compound, symmetry, case, method, remark, result
AlH2(CH3) adsorbed on Al-terminated Ni2Al3(10-11), -, -, rev-vdW-DF2, -, shortest bond from adsorbate Al to surface Al 2.68 Å; shortest bond from adsorbate H to surface Al 1.67 Å; Al-C bond length within the adsorbate 1.97 Å; C-H bond length within the adsorbate 1.10 Å; Al-H bond length within the adsorbate 1.96 Å
reaction AlCpI* → Al(Cp)* + I* on Al/Cu-terminated η2-CuAl(001) (axes b < c < a), -, -, harmonic transition-state theory on rev-vdW-DF2, this method missed its lab check on barriers; an adsorbate has partly split, log10 of the forward rate constant in s⁻¹ (200 °C) 8.3; log10 of the forward rate constant in s⁻¹ (300 °C) 8.8; log10 of the forward rate constant in s⁻¹ (400 °C) 9.1
ferroelectric LiNbO3, R3c, point defect Re_Li, hybrid DFT (HSE06), "spin-orbit coupling matters here, and is left out; less sure for a partly filled d or f shell; a charge may not be stable; the host's gap is unsure", transition level above valence band (+5/+4) 2.41 eV; transition level below conduction band (+5/+4) 2.72 eV; transition level above valence band (+4/+3) 2.60 eV; transition level below conduction band (+4/+3) 2.53 eV
amorphous In-Zn-O with In:Zn = 1:1, -, "O atom (bonded to 2 In and 2 Zn at 2.08 to 2.12 Å), pristine, quenched model 5", DFT (r2SCAN), such values missed their lab check; a learned potential made the glass, quadrupole coupling C_Q of ¹⁷O 2.49 MHz; field-gradient asymmetry η 0.45
bimolecular gas-phase abstraction step GeH3 + GeCl2 → GeH3Cl + GeCl, -, -, ωB97M-V//ωB97X-D3(BJ), -, reaction enthalpy at 298 K -2.4 kJ/mol; Gibbs energy of reaction at 100 °C and 1 bar 3.4 kJ/mol; Gibbs energy of reaction at 200 °C and 1 bar 5.0 kJ/mol; Gibbs energy of reaction at 300 °C and 1 bar 6.6 kJ/mol; Gibbs energy of reaction at 400 °C and 1 bar 8.2 kJ/mol
amorphous phase of In-Ga-Zn-O with 4:1:1 cation stoichiometry, -, "O atom (bonded to 2 In and 1 Ga; to 3 In and 1 Ga without the defect; 3.48 Å from the defect) at an O vacancy (charge 0; the missing O was bonded to 4 In; nearest metals In at 2.0 Å, In at 2.1 Å, In at 2.5 Å, In at 2.7 Å and Ga at 3.4 Å)", DFT (r2SCAN), "such values missed their lab check; a learned potential made the glass; the sign means little, as η is near 1", quadrupole coupling C_Q of ¹⁷O 3.48 MHz; field-gradient asymmetry η 0.95
α-cristobalite SiO2(101) with 4.9 single silanols per nm², -, "surface O atom (bonded to Si, and to Si of the adsorbate; 0.1 Å above the adsorbate-free surface's top heavy atom) beside the adsorbed product of the step O-SiH(NMe2)2* + NH3 → O-SiH(NH2)(NMe2)* + HNMe2 (earlier: SiH(NMe2)3 binds at O-H and loses NMe2 as HNMe2), coverage 0.61 per nm²", HSE06 ΔSCF on r2SCAN+rVV10 geometries, "its lab check passed, but had no case like this; the product may have lower forms", "core-level O 1s binding energy (from the vacuum level of the adsorbate-free surface, calibrated to one measured line) 537.91 eV; core-level O 1s binding-energy shift (relative to the substrate's own line) -0.04 eV"
wurtzite AlN, P63mc, "Ca on Al's site next to Ge on Al's site, charge 0", DFT (r2SCAN), "such values missed their lab check, which had only other elements", "initial-state Al 2p binding-energy shift from the perfect crystal (one atom 3.5 Å from the defect's centre) -0.23 eV; initial-state Al 2p binding-energy shift from the perfect crystal (one atom 4.1 Å from the defect's centre, the lower in value of 2 sorts there) -0.29 eV; initial-state Al 2p binding-energy shift from the perfect crystal (mean over 3 atoms 4.1 Å from the defect's centre, the higher in value of 2 sorts there) 0.22 eV; initial-state Al 2p binding-energy shift from the perfect crystal (one atom 4.2 Å from the defect's centre) -0.31 eV; initial-state Al 2p binding-energy shift from the perfect crystal (one atom 4.7 Å from the defect's centre, the lower in value of 2 sorts there) -0.32 eV; initial-state Al 2p binding-energy shift from the perfect crystal (one atom 4.7 Å from the defect's centre, the higher in value of 2 sorts there) -0.04 eV"